Calculated properties

We ran r2SCAN+U+rVV10 on TlCu3Br8 (No. 6) and found that its saturation magnetization is 0.058 T and its spin polarization at the Fermi level is -71 %.
We ran r2SCAN meta-GGA on CoNi4Ir (No. 2) and found that its saturation magnetization is 1.01 T and its spin polarization at the Fermi level is -67 %.
We ran r2SCAN meta-GGA on Fe2Co (C2/m) and found that its saturation magnetization is 2.48 T and its spin polarization at the Fermi level is -24 %. Experimentally, Fe2Co (phase not stated) has a saturation magnetisation of 2.43 T (298 K, saturation induction, approximate composition).
We ran r2SCAN meta-GGA on Y7Pd2Se2 (No. 44) and found that its saturation magnetization is 0.068 T and its spin polarization at the Fermi level is 29 %.
When Mg14FeSn (No. 187) is calculated with r2SCAN meta-GGA, the saturation magnetization is 0.093 T and the spin polarization at the Fermi level is -14 %.
When CuFeCr2O7 (No. 1) is calculated with r2SCAN+U, the saturation magnetization is 0.27 T.
When Mn4SbSe8 (No. 166) is calculated with r2SCAN meta-GGA, the saturation magnetization is 0.56 T and the spin polarization at the Fermi level is 100 %.
We ran r2SCAN meta-GGA on Ba2Sr6IrPd (Fm-3m) and found that its saturation magnetization is 0.041 T and its spin polarization at the Fermi level is -53 %.
We ran r2SCAN+U on Tl2NiCo3F12 (C2/m) and found that its saturation magnetization is 0.13 T.
We ran r2SCAN+rVV10 on Y6AuTe2 (No. 189) and found that its saturation magnetization is 0.036 T and its spin polarization at the Fermi level is -10 %.
We ran r2SCAN meta-GGA on KTc(PO4)2 (No. 148) and found that its saturation magnetization is 0.14 T and its spin polarization at the Fermi level is 100 %.
We ran r2SCAN+U+rVV10 on Li3MnBr6 (No. 14) and found that its saturation magnetization is 0.19 T.
We ran r2SCAN+rVV10 on Tl3ZrBr6 (P21/c) and found that its saturation magnetization is 0.035 T.
When KEuO2 (P63/mmc) is calculated with r2SCAN meta-GGA, the saturation magnetization is 1.04 T.
We ran r2SCAN+U on AgCu3Ni4O12 (Im-3) and found that its saturation magnetization is 0.13 T and its spin polarization at the Fermi level is 100 %.
When Rb6MnI8 (No. 148) is calculated with r2SCAN+U+rVV10, the saturation magnetization is 0.088 T.